{"formula": "monoclinic AuSb(PO4)2", "sg": "C2/m", "xc": "r²SCAN", "calculated smallest same-k valence-to-conduction gap with SOC [eV]": 1.73}
{"formula": "trigonal HgAlTeI", "sg": "P3m1", "xc": "r2SCAN+rVV10", "calculated smallest same-k valence-to-conduction gap with SOC [eV]": 2.20}
{"formula": "orthorhombic Rb4Ag2BiSb", "sg": "Amm2", "xc": "r2SCAN+rVV10", "calculated smallest same-k valence-to-conduction gap with SOC [eV]": 1.31}
{"formula": "triclinic SbICl6", "sg": "P-1", "xc": "r2SCAN+rVV10", "calculated smallest same-k valence-to-conduction gap with SOC [eV]": 1.41}